{"formula": "ZnO(11-20) slab", "sg": "R3m, #160", "case": "9.7 Å thick film", "xc": "PET-MAD-S 1.6 (machine-learned potential)", "specific surface energy [J/m2]": 1.17}
{"formula": "D019 Ti3Al(10-10) slab", "case": "4.9 Å thick film", "xc": "PET-OMAD-S (machine-learned potential)", "specific surface energy [J/m2]": 2.10}
{"formula": "ullmannite-type IrSbSe(001) slab", "case": "12.4 Å thick film", "xc": "SevenNet-l3i5 (machine-learned potential)", "specific surface energy [J/m2]": 0.73}
{"formula": "TaPt8", "sg": "I4/mmm", "case": "(001) surface, 3.9 Å film", "xc": "PET-OMat-S (machine-learned potential)", "specific surface energy [J/m2]": 2.02}
{"formula": "LaYBi", "sg": "P4/nmm", "case": "(100) surface, 6.9 Å film", "xc": "DFT (LDA)", "remark": "doubtful: it includes the strain energy of another functional's geometry", "specific surface energy [J/m2]": 1.11}
{"formula": "BaGeAs(11-20) slab", "sg": "P-6m2, #187", "case": "4.6 Å thick film", "xc": "optB88-vdW", "remark": "doubtful: it includes the strain energy of another functional's geometry", "specific surface energy [J/m2]": 0.50}
{"formula": "AlTiTaO6(100) slab", "sg": "P42nm, #102", "case": "4.6 Å thick film", "xc": "SevenNet-0 (machine-learned potential)", "specific surface energy [J/m2]": 0.83}
{"formula": "Sc2SbSe(11-20) slab", "sg": "P-6m2, #187", "case": "9.8 Å thick film", "xc": "DFT (LDA)", "remark": "doubtful: it includes the strain energy of another functional's geometry", "specific surface energy [J/m2]": 1.09}